{"compound": "HfTiFe2Ir2Ga2", "space_group": "P-4m2", "method": "TPSS", "N(E) within ~0.4 eV of E_F [states/eV per atom]": 0.319}
{"compound": "Zr4FeGa", "space_group": "P4/mcc", "method": "r²SCAN", "N(E) within ~0.4 eV of E_F [states/eV per atom]": 1.088}
{"compound": "L12 Ni3Fe", "space_group": "Pm-3m", "system": "Ru_Fe, 1/8 substitution", "method": "r²SCAN+rVV10", "N(E) within ~0.4 eV of E_F [states/eV per atom]": 0.647, "near-E_F spin polarization [%]": -55.43, "total spin moment m_s of the cell [μ_B]": 41.59, "max. atomic spin moment m_s [μ_B]": 3.234}
{"compound": "Ir3Rh2", "space_group": "I4/mmm", "method": "vdW-DF-C09", "N(E) within ~0.4 eV of E_F [states/eV per atom]": 1.121}
{"compound": "Ba4Ge2O", "space_group": "P21/m", "system": "As_Ge (site 2 of 2), 12.5% As-doped", "method": "r²SCAN", "N(E) within ~0.4 eV of E_F [states/eV per atom]": 0.327}
{"compound": "Sc5Cu2", "space_group": "C2/c", "method": "HISS", "N(E) within ~0.4 eV of E_F [states/eV per atom]": 0.582}
{"compound": "Sr2PtAuN", "space_group": "P4/mmm", "system": "neutral Au interstitial, 30-atom cell", "method": "GGA-PBEsol", "N(E) within ~0.4 eV of E_F [states/eV per atom]": 0.423}
{"compound": "A15 Ta3Au", "space_group": "Pm-3n", "system": "V substituting for Au, 25% V", "method": "GGA-PBEsol", "N(E) within ~0.4 eV of E_F [states/eV per atom]": 0.817}
{"compound": "Pd5CuSe8", "space_group": "I-4m2", "method": "r²SCAN+SOC", "N(E) within ~0.4 eV of E_F [states/eV per atom]": 0.472}
{"compound": "La4AgZn3", "space_group": "P4/mmm", "system": "Mg_Ag, 1/4 substitution", "method": "HSE", "N(E) within ~0.4 eV of E_F [states/eV per atom]": 0.789}
{"compound": "TaCo4Ag", "space_group": "F-43m", "method": "N12", "N(E) within ~0.4 eV of E_F [states/eV per atom]": 1.354, "near-E_F spin polarization [%]": -45.41, "max. atomic spin moment m_s [μ_B]": 0.830}
{"compound": "ZrTi2V3C6", "space_group": "C2/m", "method": "r²SCAN", "N(E) within ~0.4 eV of E_F [states/eV per atom]": 0.397}
{"compound": "CsK3Mg2Pb2", "space_group": "Pm", "system": "Li substituting for Mg, 1 in 8", "method": "GGA-PBEsol", "N(E) within ~0.4 eV of E_F [states/eV per atom]": 0.600}
{"compound": "GeSi7C2", "space_group": "R3m", "system": "neutral C_i, calculated in a cell of 30 atoms", "method": "GFN1-xTB (tight binding)", "N(E) within ~0.4 eV of E_F [states/eV per atom]": 0.172}
{"compound": "Zr2Co6B", "space_group": "Fm-3m", "system": "neutral Zr-on-Co antisite, 36-atom cell", "method": "GGA-PBEsol", "N(E) within ~0.4 eV of E_F [states/eV per atom]": 0.756, "near-E_F spin polarization [%]": -12.81, "total spin moment m_s of the cell [μ_B]": 4.347, "max. atomic spin moment m_s [μ_B]": 0.348}
{"compound": "Cr3WMo2C6", "space_group": "P3m1", "system": "Mn_Cr (site 2 of 3), 8.33% Mn-doped", "method": "HSE", "N(E) within ~0.4 eV of E_F [states/eV per atom]": 0.169}
{"compound": "Sc3CuZn3Si2", "space_group": "P31m", "system": "Sn_Si, 1/6 substitution", "method": "optB88-vdW", "N(E) within ~0.4 eV of E_F [states/eV per atom]": 0.339}
{"compound": "SrNi4In2", "space_group": "I4/mcm", "system": "Pb substituting for In, 1 in 8", "method": "HSE", "N(E) within ~0.4 eV of E_F [states/eV per atom]": 0.547}
{"compound": "Cu2Sb-type MnAlGe", "system": "Au_Ge, 1/8 substitution", "method": "r²SCAN", "N(E) within ~0.4 eV of E_F [states/eV per atom]": 0.408, "near-E_F spin polarization [%]": 3.60, "total spin moment m_s of the cell [μ_B]": 19.32, "max. atomic spin moment m_s [μ_B]": 2.791}
{"compound": "BaSrHfNbO6", "space_group": "F-43m", "system": "F_O, 1/24 substitution", "method": "GGA-PBEsol", "N(E) within ~0.4 eV of E_F [states/eV per atom]": 0.268}
{"compound": "ZrCu4Al", "space_group": "F-43m", "method": "GGA-PBEsol", "N(E) within ~0.4 eV of E_F [states/eV per atom]": 0.563}
{"compound": "BaCa2Au2", "space_group": "I4/mmm", "system": "Ga_Au, 1/10 substitution", "method": "GGA-PBEsol", "N(E) within ~0.4 eV of E_F [states/eV per atom]": 0.817}
{"compound": "MgPd7As2Te2", "space_group": "I4/mmm", "system": "S substituting for Te, 1 in 4", "method": "HSEsol", "N(E) within ~0.4 eV of E_F [states/eV per atom]": 0.331}
{"compound": "IrCo3Si2", "space_group": "Pmc21", "system": "neutral O_i, calculated in a cell of 24 atoms", "method": "AM05", "N(E) within ~0.4 eV of E_F [states/eV per atom]": 0.889, "near-E_F spin polarization [%]": -22.59, "total spin moment m_s of the cell [μ_B]": 6.496, "max. atomic spin moment m_s [μ_B]": 0.895}